According to PBE+D3, ordered In0.5Al0.5N (No. 156) has a harmonic mean of the directional hole effective masses of 0.503 m0.
According to vdW-DF, Sr2LaRuO6 (R-3) (-3% biaxial strain in the (11-20) plane) (remark: doubtful: the gap is so narrow that the bands may be inverted) has a harmonic mean of the directional hole effective masses of 3.429 m0.
At the r²SCAN level, In2Ga2P3As (No. 160) ([0001] axis strained uniaxially by -1.5%) shows a harmonic mean of the directional hole effective masses of 0.188 m0, an E_strained − E_unstrained of 2.281 meV atom⁻¹ and a uniaxial stress (+ tensile, − compressive) of -2.043 GPa.
At the optB88-vdW level, WMoS2Se2 (No. 156) ((0001) biaxial strain, ε = -3.6%) (remark: doubtful: the gap is so narrow that the bands may be inverted) shows a harmonic mean of the directional hole effective masses of 0.863 m0.
According to r²SCAN, an ultrathin sheet of GaTe (biaxial in-plane strain ε = +1%) has a harmonic mean of the directional hole effective masses of 1.650 m0, an E_strained − E_unstrained of 1.648 meV atom⁻¹ and an avg. in-plane σ2D (tension > 0) of 0.803 N/m.
According to revTPSS, Sr2HfSnO6 (No. 87) (remark: doubtful) has a harmonic mean of the directional hole effective masses of 1.964 m0.
According to PBE+D3(BJ), Mg7ZnO8 (P2/m) (at 1.5 GPa) has a harmonic mean of the directional hole effective masses of 2.422 m0.
According to SCAN, Ba2ZrTiO6 (No. 225) (ε_biax = +1.5% in the (001) plane, all other strains zero) (remark: doubtful) has a harmonic mean of the directional hole effective masses of 1.278 m0.
According to optB88-vdW, YSc2In2N5 (No. 44) ((001) biaxial strain, ε = +1%) (remark: doubtful) has a harmonic mean of the directional hole effective masses of 0.325 m0.
According to GGA-PBE, HgMn2O4 (No. 15) (remark: doubtful) has a harmonic mean of the directional hole effective masses of 1.591 m0.
According to rSCAN, GeHfO4 (No. 65) has a harmonic mean of the directional hole effective masses of 1.723 m0.
At the GGA-PBE level, ordered Ga0.125Al0.875N (No. 156) (at 1.5 GPa) shows a harmonic mean of the directional hole effective masses of 0.799 m0.
According to vdW-DF-cx, Ag2PbO2 (No. 15) (remark: doubtful: it relaxed to a cell whose proportions differ from the given one's by over 8%) has a harmonic mean of the directional hole effective masses of 1.202 m0.
According to GGA-PBE, Cs3ZnCl5 (No. 140) ([110] axis strained uniaxially by -3%) (remark: doubtful) has a harmonic mean of the directional hole effective masses of 2.009 m0.
According to GGA-PBE, ordered W0.5Mo0.5O3 (No. 25) ((001) biaxial strain, ε = -1.2%) (remark: doubtful: the gap is so narrow that the bands may be inverted) has a harmonic mean of the directional hole effective masses of 1.655 m0.
At the PBE+D3(BJ) level, HfCl4 (No. 13) (remark: doubtful) shows a harmonic mean of the directional hole effective masses of 1.780 m0.
At the revPBE level, an ultrathin sheet of PbSe (uniaxial strain of -1% in the sheet plane, transverse to the shortest primitive vector) shows a harmonic mean of the directional hole effective masses of 0.121 m0.
According to PBE+D3(BJ), ordered AlAs0.25Sb0.75 (No. 121) ((001) biaxial strain, ε = +1.2%) has a harmonic mean of the directional hole effective masses of 0.178 m0.
According to GLLB-SC, ordered Sc0.5Al0.5N (No. 156) ([11-20] axis strained uniaxially by -3.6%) has a harmonic mean of the directional hole effective masses of 4.235 m0.
According to mBJ, TiSnSi2O8 (No. 71) (using the SnGeSi2O8 cell parameters) has a harmonic mean of the directional hole effective masses of 1.786 m0.
At the DFT-LDA level, GeSi2N4 (P21/m) shows a harmonic mean of the directional hole effective masses of 1.126 m0.
According to GGA-PBEsol, TlNaBa2I6 (P4/mmm) has a harmonic mean of the directional hole effective masses of 1.788 m0.
According to GGA-PBE, AlNbO4 (No. 51) (remark: doubtful) has a harmonic mean of the directional hole effective masses of 3.760 m0.
According to GGA-PBEsol, NaLiGa2Te4 (No. 112) has a harmonic mean of the directional hole effective masses of 0.381 m0 and a ΔE vs. I-4 order of 17.08 meV atom⁻¹.